Calculated properties

At the DFT-r2SCAN level, rhombohedral Tl<sub>4</sub>PbCdO<sub>8</sub> (R3m) shows a number of 6s electrons per thallium atom in filled states of 1.0, a normalized first moment of the occupied Tl 6s projected density of states about E<sub>F</sub> of -6.46 eV, a number of 6p electrons per thallium atom in filled states of 0.7, a normalized first moment of the occupied Tl 6p projected density of states about E<sub>F</sub> of -4.61 eV, a number of 6s electrons per lead atom in filled states of 1.1 and a normalized first moment of the occupied Pb 6s projected density of states about E<sub>F</sub> of -8.76 eV.